Computed values

Calculations on In$_3$Se (Imm2) with DFT-r2SCAN yield a volume of 27.4 Å³ per atom. Calculations on Pd$_4$Mg$_3$Al (Im$\bar{3}$m) with HSE12s yield a density of states within about 0.4 eV of the Fermi level of 0.300 states/eV per atom. Calculations on 1T-HfS$_2$ (+2% strain along [0001], no Poisson relaxation) with HSE12 yield a calculated smallest direct gap of 3.162 eV and a hole mass (harmonic mean over directions) of 0.365 m_e. Calculations on SnSb$_4$Se$_7$ (P$\bar{3}$m1) with r2SCANh (remark: doubtful) yield a calculated band gap of 0.46 eV. Calculations on Nb4W5 (I4/mmm) (+1.2% uniaxial strain along [110]) with DFT-HSE06 yield a volume of 16.6 Å³ per atom. Calculations on BaCr$_2$O$_5$ (Pmmn) (+4.5% [001] uniaxial strain) with r2SCAN+rVV10 yield an energy relative to the unstrained cell of 3.208 meV/atom and a uniaxial stress, positive in tension of 1.757 GPa. Calculations on NbMoW$_5$ (Cm) (-1.5% biaxial strain parallel to (001)) with DFT-PBEsol (remark: doubtful: it relaxed to a cell whose proportions differ from the given one's by over 8%) yield a volume of 15.6 Å³ per atom. With rev-vdW-DF2, we obtain for TiRe2S4Se2 (P3m1) a density of states within about 0.2 eV of the Fermi level of 0.628 states/eV per atom. With DFT-HSE06, we obtain for GeC (R3m) a density of 5.928 g/cm³, a mean distance to the nearest neighbour of 1.974 Å, a lattice constant a of 3.222 Å, a lattice constant c of 221.5 Å and a mean distance from the Ge site to its 4 nearest neighbours of 1.975 Å. With AM05, we obtain for Sc$_4$AgHg$_2$In (R$\bar{3}$m) (remark: doubtful: it includes the strain energy of another functional's geometry) a formation energy of -0.53 eV per atom. Calculations on ZrTi$_2$VC$_4$ (C2/m) (-3.6% biaxial strain parallel to (001)) with DFT-r2SCAN yield a lattice constant a of 9.911 Å, a lattice constant b of 2.997 Å, a lattice constant c of 5.500 Å, a density of 5.900 g/cm³, a mean distance to the nearest neighbour of 2.103 Å and a shortest distance from C to its first shell of neighbours of 2.086 Å. With DFT-HSE06, we obtain for KAuCdS2 (P2/c) a calculated smallest direct gap of 3.449 eV. Calculations on CsHS (P2$_1$/m) with DFT-r2SCAN yield a volume of 31.1 Å³ per atom. Calculations on CeCu2Sn2 (I4/mmm) with DFT-PBEsol yield a magnetic moment of 0.15 μB per atom. Calculations on InAlPSb (P-4m2) with DFT-r2SCAN (remark: without LO-TO splitting) yield a highest zone-center phonon of 382 cm⁻¹. Calculations on GeTeF6 (R-3) (at 10 GPa) with CHGNet 0.3.0 (machine-learned potential) yield a volume of 12.6 Å³ per atom. Calculations on NbW$_4$Mo$_2$ (Cm) (+3% biaxial strain parallel to (001)) with DFT-r2SCAN yield a calculated band gap of 0.00 eV. With vdW-DF3-opt2, we obtain for InGeS$_3$ (P$\bar{3}$1m) a calculated smallest direct gap of 1.482 eV. Calculations on CsZnP (P-6m2) (-1.6% uniaxial strain along [1-100]) with r2SCAN0+SOC yield a calculated band gap of 2.25 eV. Calculations on PrRhNiPbSb (P4/nmm) with WC yield a density of states within about 0.2 eV of the Fermi level of 3.590 states/eV per atom, a spin polarisation near the Fermi level of 82.13 % and a largest spin moment on one atom of 2.074 μB. Calculations on YTaO$_4$ (P$\bar{4}$m2) (under an applied pressure of 5 GPa) with DFT-PBEsol yield a lowest optical phonon at the zone centre (negative if imaginary) of -147.4 cm⁻¹. With PBEsol+SOC, we obtain for zinc-blende MnTe (+1.5% biaxial strain parallel to (111)) a magnetic moment of 2.44 μB per atom. Calculations on CsMg$_2$Be$_2$As$_3$ (Pmmm) with SevenNet-l3i5 (machine-learned potential) yield a formation energy of -0.34 eV per atom. Calculations on rocksaline MgWN$_2$ with DFT-PBEsol yield a calculated band gap of 1.04 eV. As measured, unstrained BaCrO4 (Pnma) has a band gap of 2.6 eV. With DFT-PBEsol, we obtain for BaCrO$_4$ (I4$_1$/a) (-1.5% [100] uniaxial strain) a calculated band gap of 2.51 eV. With DFT-r2SCAN, we obtain for ZrPd6Ga (Amm2) (+1% biaxial strain in the (001) plane) a longest distance from Pd to its first shell of neighbours of 2.869 Å and a strain normal to the (001) plane of -0.886 %. Calculations on Sn5Si8C (R3m) with DFT-PBEsol yield a formation energy of 0.39 eV per atom. With rev-vdW-DF2, we obtain for CrPt$_3$Te$_8$ (C2/m) a calculated band gap of 0.00 eV. With MACE-MPA-0 (machine-learned potential), we obtain for Zr$_3$NO (R$\bar{3}$) a bulk modulus of 188 GPa. With DFT-r2SCAN, we obtain for TaCu$_5$ (P4/mmm) a lattice constant a of 2.732 Å, a lattice constant c of 10.16 Å, a density of 10.92 g/cm³, a mean distance to the nearest neighbour of 2.525 Å and a shortest distance from Cu to another atom of 2.480 Å. Calculations on Ir$_3$Co (I4/mmm) with OFR2 yield a magnetic moment of 0.42 μB per atom. With vdW-DF2, we obtain for HfIrSi (Pnma) a density of states within about 0.4 eV of the Fermi level of 0.557 states/eV per atom, a shear modulus (Hill average) of 91.22 GPa, a Young's modulus (Hill average) of 234.5 GPa, a Poisson's ratio (Hill average) of 0.285, a longitudinal speed of sound in a polycrystal of 4.817 km/s and a transverse speed of sound in a polycrystal of 2.639 km/s.